DFT results

the CoPt3Ni3(11-20) surface in R3m (6.6 Å thick) was studied in DFT (LDA) (remark: doubtful: it includes the strain energy of another functional's geometry), where its E_surf equals 2.79 J/m².

Mo4SSe6Te in P3m1 was studied in rVV10, where its calculated maximum gap around the Fermi energy equals 0.254 eV and its calculated HOMO-LUMO gap equals 0.254 eV.

Within SevenNet-l3i5 (machine-learned potential), Rb2In2Se3S in Pm is found to have a formation energy per atom of -0.84 eV per atom.

Within HSE03, LaYP2 in P4/mmm is found to have a DOS near EF (about ±0.4 eV) of 0.070 states/eV per atom.

Rb3KZn2SnPb in Pm was studied in B1WC (remark: doubtful: it includes the strain energy of another functional's geometry), where its energy of mixing ΔE_mix (reference states: Rb3KZn2Pb2 and Rb3KZn2Sn2, both in space group Pm) equals 0.188 meV atom⁻¹.

the BeZnS2(010) surface in Cm (9.0 Å thick) was studied in hybrid DFT (HSE06), where its calculated Eg (direct) equals 4.162 eV.

Within DFT (PBEsol), Sn4GeC3 in Cm is found to have a formation energy per atom of 0.72 eV per atom.

Within optB86b-vdW, a W_Al (q = 0) center in V3W2Al in P4/mmm (24-atom cell, chemical potentials of the pure elements) (remark: doubtful: it includes the strain energy of another functional's geometry) is found to have a defect formation energy of 0.58 eV.

Within optPBE-vdW, Ti2W2N3 in I4/mmm is found to have a DOS near EF (about ±0.4 eV) of 0.373 states/eV per atom.

Within hybrid DFT (HSE06), a P_i (q = 0) center in CaMgCu2P2 in P-3m1 (24-atom cell, chemical potentials of the pure elements) (remark: doubtful: it includes the strain energy of another functional's geometry) is found to have a defect formation energy of 2.35 eV.

NiNb2S4Se2 in C2/m was studied in r²SCAN+D3(BJ), where its DOS near EF (about ±0.4 eV) equals 0.162 states/eV per atom.

InBiSb in P63/mmc was studied in DFT (r2SCAN) (remark: doubtful: the cell and its end members may not have kept one structure), where its energy of mixing ΔE_mix (reference states: InBi2 and InSb2, both in space group P6/mmm) equals -2.129 meV atom⁻¹.

Pd2AgCu3 in P4/mmm was studied in r²SCAN+rVV10+SOC, where its formation energy per atom equals -0.07 eV per atom.

the rock salt lead polonide(001) surface (16.4 Å thick) was studied in LAK (remark: doubtful: it includes the strain energy of another functional's geometry), where its E_surf equals 0.17 J/m².

The (110) surface of Al2SbBi in I-42d (8.8 Å film) was studied in DFT (PBEsol), where its CBM depth below vacuum equals 4.10 eV.

Within DD-RSH-CAM, a Pt_Se (q = 0) center (next to 1 Pt and 2 Ti) in TiPtS2Se2 in Pm (periodic cell with 24 atoms) is found to have a calculated maximum gap around the Fermi energy of 1.045 eV and a calculated HOMO-LUMO gap of 1.045 eV.

Zr2SeS in Imma was studied in DFT (PBEsol), where its calculated band gap Eg equals 0.00 eV.

the ZrAuIn(11-20) surface in P63mc (11.4 Å thick) was studied in DFT (LDA), where its calculated band gap Eg equals 0.00 eV.

A N_P center in Cd3PCl3 in Pm (1-in-4 replacement) was studied in DFT (PBEsol), where its ΔE_sub equals 1.15 eV.

A Vac_V (q = 0) center (site 1 of 2) in TaNb5V2C4 in Pm (periodic cell with 24 atoms) was studied in HSE03, where its DOS near EF (about ±0.4 eV) equals 0.420 states/eV per atom.

ScNi7 in P-6m2 was studied in DFT (PBEsol), where its DOS near EF (about ±0.4 eV) equals 1.335 states/eV per atom, its spin polarization near EF equals -39.50 % and its maximum atom-resolved spin moment equals 0.455 μ_B.

Within hybrid DFT (HSE06), La4PoTe3 in Pm-3m is found to have a compression modulus of 58 GPa.

Within DFT (r2SCAN), a Sn_Bi center in a sheet of CuZnBi (1-in-8 replacement) is found to have an a of 3.245 angstrom, a length of lattice vector b of 3.818 angstrom, an out-of-plane distance between the outermost atoms of 6.488 angstrom, a mean dopant–neighbour distance over the 6 closest atoms of 2.965 angstrom and a relative change in area per atom of -1.484 %.

Within DFT (r2SCAN), a neutral Sc-on-As antisite in Sc2SnAs in R-3m (28-atom cell) is found to have an average nearest-neighbor outward relaxation at the defect site of 0.491 angstrom and a maximum host-atom displacement of 0.533 angstrom.

Cu substituting for Ni (9-fold site) in MgScNi in P31m (1 in 9) was studied in DFT (r2SCAN), where its DOS near EF (about ±0.4 eV) equals 0.798 states/eV per atom.

Mn2VSi in F-43m was studied in PBEsol+DMFT, where its calculated band gap Eg equals 0.00 eV.

Within DFT (PBEsol), the (100) surface of Ag2Zn8Ga in C2/m (13.4 Å film) is found to have a calculated band gap Eg of 0.00 eV.

Within hybrid DFT (HSE06), CaRuRhC2 in I-4m2 is found to have a DOS near EF (about ±0.4 eV) of 0.229 states/eV per atom.

Within PET-OMat-S (machine-learned potential), Cu3AgZn2Zr2Se8 in C2 is found to have a formation energy per atom of -0.63 eV per atom.

Within GAM, the Hf3Si2(101) surface in P4/mbm (4.8 Å thick) (remark: doubtful: it includes the strain energy of another functional's geometry) is found to have an E_surf of 2.97 J/m².

Within r²SCAN+SOC, a V_In (q = 0) center in Zr3Au2In in P4/mmm (periodic cell with 24 atoms) is found to have a DOS near EF (about ±0.4 eV) of 0.961 states/eV per atom.

Within DFT (r2SCAN), Rb7KH2Cl2Br4 in Cm (remark: doubtful) is found to have a hole effective mass (harmonic mean over directions) of 5.024 m0.